Simulation summary

HSE06 gives an O vacancy with added 2 F near the interface of Al2O3 on Ga-terminated GaAs(001) (0.1 Å into the amorphous Al2O3 from interface 1, the upper cation-terminated (001) face of GaAs against Al2O3) (remark: one site in one model; includes a wider rearrangement of the stack; a lower structure may be missing; not checked against measurements) a binding energy (positive if bound) relative to 2 separate atoms of interstitial F 5.5 Å into the amorphous Al2O3 (Fermi level at the VBM of GaAs) of 1.35 eV, a binding energy (positive if bound) relative to 2 separate atoms of interstitial F 5.5 Å into the amorphous Al2O3 (Fermi level at mid-gap of GaAs) of 1.35 eV and a binding energy (positive if bound) relative to 2 separate atoms of interstitial F 5.5 Å into the amorphous Al2O3 (Fermi level at the CBM of GaAs) of 1.35 eV.